Calculated properties

With HSE06, we obtain for Mo3O5 (space group P-1, No. 2) a formation enthalpy of -1.74 eV atom⁻¹.
Experimentally, FeF3 (D0_12, R-3c) has a formation enthalpy of -1041.8 kJ/mol (298 K). With r2SCAN, we obtain for FeF3 (space group P6/mmm) a formation enthalpy of -2.60 eV atom⁻¹.
With r2SCAN+U, we obtain for Cu3O2 (space group I41/amd, No. 141) a formation enthalpy of -0.58 eV atom⁻¹.
In the lab, AlF3 (R-3c) shows a formation enthalpy of -3.897 eV/atom (298 K). With r2SCAN, we obtain for pyrochlore aluminum trifluoride a formation enthalpy of -3.85 eV atom⁻¹.
Calculations on Tm4ScOsTe4 (space group Cm, No. 8) with r2SCAN+rVV10 yield a formation enthalpy of -1.20 eV atom⁻¹.
With r2SCAN, we obtain for In2Hf2(Se2)(P2Se6)Se4 (space group P-1, No. 2) a formation enthalpy of -0.72 eV atom⁻¹.
Calculations on CsPbH3 (space group Pm-3m, No. 221) with r2SCAN+rVV10 yield a formation enthalpy of 0.01 eV atom⁻¹.
With PBEsol, we obtain for FeB3 (space group P21/m, No. 11) a formation enthalpy of -0.27 eV atom⁻¹.
Calculations on Cr3Ru2Al8 (space group I-43m) with r2SCAN yield a formation enthalpy of -0.36 eV atom⁻¹.
Calculations on Pd3Sc2S6 (space group Im-3m, No. 229) with rev-vdW-DF2 yield a formation enthalpy of -1.08 eV atom⁻¹.
With r2SCAN+rVV10, we obtain for TlCd5O(OH)6F5 (space group Pm, No. 6) a formation enthalpy of -1.57 eV atom⁻¹.
Calculations on BiIn3Te6 (space group P21/m, No. 11) with r2SCAN+rVV10 yield a formation enthalpy of -0.36 eV atom⁻¹.
Calculations on BaFeRuGe2 (space group I-4m2, No. 119) with r2SCAN yield a formation enthalpy of -0.36 eV atom⁻¹.
Calculations on TiTa2Cr6 (space group I41/amd, No. 141) with r2SCAN yield a formation enthalpy of 0.05 eV atom⁻¹.
Calculations on LaO(O2) (space group Cmcm, No. 63) with r2SCAN yield a formation enthalpy of -2.30 eV atom⁻¹.
With r2SCAN, we obtain for NiB8 (space group P-1, No. 2) a formation enthalpy of 0.02 eV atom⁻¹.